compound  system  theory  remark  result
OCH3-functionalized α-cristobalite SiO2(101) (4.9 groups nm⁻²)  reaction OMe* + MoOCl4 → MoOCl4(OMe)* (bound by one of its O in the place of that OMe), 10 Pa gas pressure, 1.63 nm² cell  transition-state theory on HSE06-D3(BJ)//r2SCAN+rVV10  r2SCAN+rVV10 missed its lab check on sticking probabilities; an unconfirmed saddle; the product can fall back, so it assumes a further step that takes 1 s; with estimated vibrations  log10 of the site-normalised net rate (s⁻¹) at 150 °C, parallel reactions not considered -10.4; log10 of the site-normalised net rate (s⁻¹) at 250 °C, parallel reactions not considered -10.9; log10 of the site-normalised net rate (s⁻¹) at 350 °C, parallel reactions not considered -11.5; log10 of the site-normalised net rate (s⁻¹) at 450 °C, parallel reactions not considered -11.9
amorphous HfO2 with 6.7 OH/nm²  reaction [C4H4N]* + Hf(NMe2)4 → NMe2* + [C4H4N]Hf(NMe2)3 (Hf(NMe2)4 = tetrakis(dimethylamido)hafnium) at a full inhibitor layer of pyrrole (bound by pyrrole + OH* → C4H4N* + H2O; 3.3 per nm²), less one molecule per cell,, 10 Pa gas pressure, 1.19 nm² cell  transition-state theory on HSE06-D3(BJ)//r2SCAN+rVV10  not checked against measurements; from a constrained structure, not a true saddle; one patch of a glass that a learned potential made; the products lie above the transition state; with estimated vibrations  log10 of the site-normalised net rate (s⁻¹) at 150 °C, parallel reactions not considered -2.2; log10 of the site-normalised net rate (s⁻¹) at 250 °C, parallel reactions not considered -2.5; log10 of the site-normalised net rate (s⁻¹) at 350 °C, parallel reactions not considered -3.1
β-Si3N4(0001) with 6.0 OH and 6.0 NH per nm², carrying the product of O-H* + Mo(C6H6)2 → O-Mo(C6H6)(C6H6·H)*  reaction Mo(C6H6)(C6H6·H)* + H2 → Mo(C6H6·H)(H2)* + C6H6 (with the co-reactant's H-H bond parted), 1.50 nm² cell, gas at 10 Pa  transition-state theory on optB88-vdW//r2SCAN+rVV10  not checked against measurements; a lower path may exist; a structure isn't fully relaxed; its electronic state is in doubt; the saddle may be that of another motion; the slab has a lower form  log10 of the site-normalised net rate (s⁻¹) at 150 °C, parallel reactions not considered -5.6; log10 of the site-normalised net rate (s⁻¹) at 250 °C, parallel reactions not considered -3.7; log10 of the site-normalised net rate (s⁻¹) at 350 °C, parallel reactions not considered -2.4; log10 of the site-normalised net rate (s⁻¹) at 450 °C, parallel reactions not considered -1.5
clean (110) facet of W  reaction [C6H6N]* + MoF6 → F* + [C6H6N]MoF5* at a full inhibitor layer of aniline (bound by aniline → C6H6N* + ½ H2; 2.7 per nm²), 10 Pa gas pressure, 1.48 nm² cell  transition-state theory on optB88-vdW//r2SCAN+rVV10  not checked against measurements; an unconfirmed saddle; the product can fall back, so it assumes a further step that takes 1 s; with estimated vibrations  log10 of the site-normalised net rate (s⁻¹) at 250 °C, parallel reactions not considered -3.4; log10 of the site-normalised net rate (s⁻¹) at 400 °C, parallel reactions not considered -2.7; log10 of the site-normalised net rate (s⁻¹) at 550 °C, parallel reactions not considered -2.5
clean (111) facet of Cu  reaction Hf(NMe2)4 → C8H23HfN4* + H* (by C-H scission; Hf(NMe2)4 = tetrakis(dimethylamido)hafnium) at a full inhibitor layer of butyltrihydroxysilane (bound by Si(nBu)(OH)3 → SiC4H11O3* + ½ H2; 5.4 per nm²), 10 Pa gas pressure, 1.48 nm² cell  transition-state theory on rev-vdW-DF2//r2SCAN+rVV10  not checked against measurements; a surface atom is drawn up, over an unknown barrier; from a constrained structure, not a true saddle; the final products' energy is unknown; the reference layer relaxed to a lower form; with estimated vibrations  log10 of the site-normalised net rate (s⁻¹) at 150 °C, parallel reactions not considered -38.4; log10 of the site-normalised net rate (s⁻¹) at 250 °C, parallel reactions not considered -32.1; log10 of the site-normalised net rate (s⁻¹) at 350 °C, parallel reactions not considered -27.8
bare Ru(0001)  reaction [C4H10O3Si]* + Ru(tmm)(CO)3 → [C4H10O3Si]Ru(tmm)(CO)2* + CO (Ru(tmm)(CO)3 = tricarbonyl(trimethylenemethane)ruthenium) at a full inhibitor layer of butyltrihydroxysilane (bound by Si(nBu)(OH)3 → SiC4H11O3* + ½ H2; 5.1 per nm²), less one molecule per cell,, 1.57 nm² cell, gas at 10 Pa  transition-state theory on rev-vdW-DF2//r2SCAN+rVV10  not checked against measurements; the reference layer relaxed to a lower form; with estimated vibrations  log10 of the site-normalised net rate (s⁻¹) at 150 °C, parallel reactions not considered -25.3; log10 of the site-normalised net rate (s⁻¹) at 250 °C, parallel reactions not considered -20.7; log10 of the site-normalised net rate (s⁻¹) at 350 °C, parallel reactions not considered -17.5
clean (001) surface of C54-TiSi2  reaction C2H5O* → C2H4O + H* at a full inhibitor layer of ethanol (bound by EtOH → C2H5O* + H*; 5.1 per nm²), 1.57 nm² periodic slab model  transition-state theory on optB88-vdW//r2SCAN+rVV10  r2SCAN+rVV10 missed its lab check on layers' densities and losses; a lower path may exist; the loss may only thin the layer; the slab has a lower form; with estimated vibrations  log10 of the site-normalised net rate (s⁻¹) at 150 °C, parallel reactions not considered -8.6; log10 of the site-normalised net rate (s⁻¹) at 250 °C, parallel reactions not considered -3.8; log10 of the site-normalised net rate (s⁻¹) at 350 °C, parallel reactions not considered -0.8; log10 of the site-normalised net rate (s⁻¹) at 450 °C, parallel reactions not considered 1.1
amorphous MoO3 with 4.1 OH per nm² (a model of molybdenum's native oxide)  reaction Ru(tmm)(CO)3 → Ru(tmm)(CO)2* + CO (Ru(tmm)(CO)3 = tricarbonyl(trimethylenemethane)ruthenium) at a full inhibitor layer of bis(dimethylamino)dimethylsilane (bound by SiMe2(NMe2)2 + H* → SiC4H12N* + C2H7N; 2.0 per nm²), 1.46 nm² cell, gas at 10 Pa  transition-state theory on HSE06-D3(BJ)//r2SCAN+rVV10  not checked against measurements; a structure isn't fully relaxed; from a constrained structure, not a true saddle; one patch of a glass that a learned potential made; with estimated vibrations  log10 of the site-normalised net rate (s⁻¹) at 150 °C, parallel reactions not considered -19.7; log10 of the site-normalised net rate (s⁻¹) at 250 °C, parallel reactions not considered -15.9; log10 of the site-normalised net rate (s⁻¹) at 350 °C, parallel reactions not considered -13.3